Computed values

Crystal & Symmetry & Case & Functional & Result & observed \\
\hline
Mg$_2$Hg$_4$Se$_5$S & No. 1 & - & r²SCAN & volume 27.8 Å³ per atom & - \\
InNiO$_3$ (001) surface & No. 62 & 10.2 Å slab & r2SCAN+rVV10 & net moment 0.20 μB per atom & - \\
TaW$_2$Mo & No. 225 & - & r²SCAN & density of states within about 0.4 eV of the Fermi level 0.417 states/eV per atom & - \\
Pd$_2$AgZn$_6$ (10$\bar{1}$0) surface & No. 189 & 19.2 Å slab & r²SCAN & density of states within about 0.2 eV of the Fermi level 0.308 states/eV per atom & - \\
Co$_5$Ga$_4$Al (110) surface & No. 123 & 8.0 Å slab & r²SCAN & work function 4.93 eV & - \\
Cu$_2$GaAsSe$_4$ (100) surface & No. 121 & 5.7 Å slab & BEEF-vdW & calculated smallest direct gap 0.267 eV & - \\
HfWTi$_2$O$_8$ & No. 65 & - & PBEsol+DMFT & largest lasting moment of a d shell in the paramagnet 0.092 μB; largest instantaneous moment of a d shell 1.149 μB; mass enhancement of the quasiparticles 1.042 & - \\
rock-salt silver chloride (001) surface & No. 225 & 16.3 Å slab & DFT-LDA & ionization potential 5.80 eV & AgCl (Fm-3m): ionisation energy = 7.55 eV (UPS) \\